Q: What does r2SCAN give for Pt3Ni in P4/mmm (+0.8% uniaxial strain along [001])?
A: The net magnetic moment μ is 0.50 μB/atom.